r²SCAN shifted to the HSE06 gap predicts that Na2VO2(PO4) (P21/c, monoclinic) has a long-wavelength limit of the optical refractive index n∞ of 1.70, an ε∞ of 2.89, a refractive index at a wavelength of 589 nm of 1.73, a long-wavelength Δn of 0.045, a birefringence at 589 nm of 0.051 and an Abbe no. of 33. r²SCAN+rVV10 shifted to the HSE06 gap gives MoNCl3 (P-1) a long-wavelength limit of the optical refractive index n∞ of 2.25, an ε∞ of 5.05, a refractive index at a wavelength of 589 nm of 2.48, a long-wavelength Δn of 0.162, a birefringence at 589 nm of 0.264 and a direct absorption edge (α = 1 μm⁻¹) of 2.72 eV. r²SCAN+rVV10 shifted to the HSE06 gap predicts that DyAg(C2O4)(SO4)·H2O (C2/m, monoclinic) has a long-wavelength limit of the optical refractive index n∞ of 1.69, an ε∞ of 2.84, a refractive index at a wavelength of 589 nm of 1.71, a long-wavelength Δn of 0.134, a birefringence at 589 nm of 0.139 and an Abbe no. of 47. r²SCAN+U+rVV10 shifted to the HSE06 gap predicts that Mo2OF8 (C2/m) has a long-wavelength limit of the optical refractive index n∞ of 2.19, an ε∞ of 4.78, a long-wavelength Δn of 1.246, a birefringence at 589 nm of 0.287, a direct absorption edge (α = 1 μm⁻¹) of 1.75 eV and a theoretical energy difference ΔE (absorption onset minus band gap) of 0.11 eV. r²SCAN+U shifted to the HSE06 gap gives ZnCrSnF6 (Cc, monoclinic) a long-wavelength limit of the optical refractive index n∞ of 1.61, an ε∞ of 2.58, a refractive index at a wavelength of 589 nm of 1.63, a long-wavelength Δn of 0.011, a birefringence at 589 nm of 0.014 and an Abbe no. of 33. r²SCAN shifted to the HSE06 gap predicts that Pb2HgO2BrCl (Cm, monoclinic) has a long-wavelength limit of the optical refractive index n∞ of 2.23, an ε∞ of 4.97, a refractive index at a wavelength of 589 nm of 2.33, a long-wavelength Δn of 0.101, a birefringence at 589 nm of 0.115 and an Abbe no. of 17. r²SCAN+U+rVV10 shifted to the HSE06 gap predicts that CdMnSnCl6 (P-31c, trigonal) has a long-wavelength limit of the optical refractive index n∞ of 1.99, an ε∞ of 3.97, a refractive index at a wavelength of 589 nm of 2.06, a long-wavelength Δn of 0.009, a birefringence at 589 nm of 0.008 and an Abbe no. of 18. r²SCAN shifted to the HSE06 gap + spin-orbit coupling predicts that Li4HI5 (Cm) has a long-wavelength limit of the optical refractive index n∞ of 1.81, an ε∞ of 3.29, a refractive index at a wavelength of 589 nm of 1.86, a long-wavelength Δn of 0.077, a birefringence at 589 nm of 0.095 and an Abbe no. of 24. r²SCAN shifted to the HSE06 gap predicts that ZnO (P63mc, hexagonal) has a long-wavelength limit of the optical refractive index n∞ of 1.95, an ε∞ of 3.81, a refractive index at a wavelength of 589 nm of 2.07, a long-wavelength Δn of 0.005, a birefringence at 589 nm of 0.001 and a direct absorption edge (α = 1 μm⁻¹) of 2.47 eV. Measurements on ZnO (hexagonal, P63mc) find a size of the birefringence of 0.016 (at 589 nm). Measurements on ZnO (wurtzite, P63mc) find an electronic permittivity of 3.73 (300 K, square of refractive index). Measurements on ZnO (zincite, P63mc) find a refractive index of 2.013 (at 589 nm). r²SCAN+rVV10 shifted to the HSE06 gap gives KCeAlS4 (P21/m, monoclinic) a long-wavelength limit of the optical refractive index n∞ of 2.58, an ε∞ of 6.64, a refractive index at a wavelength of 589 nm of 3.04, a long-wavelength Δn of 0.343, a birefringence at 589 nm of 0.527 and a direct absorption edge (α = 1 μm⁻¹) of 1.33 eV. r²SCAN shifted to the HSE06 gap predicts that ScTa(PO4)2(SO4) (Cc) has a long-wavelength limit of the optical refractive index n∞ of 1.68, an ε∞ of 2.81, a refractive index at a wavelength of 589 nm of 1.70, a long-wavelength Δn of 0.011, a birefringence at 589 nm of 0.013 and an Abbe no. of 37. r²SCAN+rVV10 shifted to the HSE06 gap predicts that C12H20F2GeN2O2 (C2/c) has a long-wavelength limit of the optical refractive index n∞ of 1.63, an ε∞ of 2.66, a refractive index at a wavelength of 589 nm of 1.65, a long-wavelength Δn of 0.121, a birefringence at 589 nm of 0.132 and an Abbe no. of 55.